DFT results

Crystal; Space group; System; Functional; Remark; Energy relative to the R-3 ordering with 25% unlike pairs [meV per atom]
LiNbO3-type ZnTiO3; R3c; -; RPA@r2SCAN; -; 23.91
CdSnO3; R-3; R-3 order with 62% unlike pairs; LDA; doubtful: it includes the strain energy of another functional's geometry; 124.9
NiTiO3; R-3; R-3 order with 62% unlike pairs; HSE06; "not the ground state; doubtful: it includes the strain energy of another functional's geometry"; 78.35
MgTiO3; R-3; R-3 order with 62% unlike pairs; PBEsol; -; 85.72
NiGeO3; R-3; R-3 order with 62% unlike pairs; N12; "not the ground state; doubtful: it includes the strain energy of another functional's geometry"; 128.3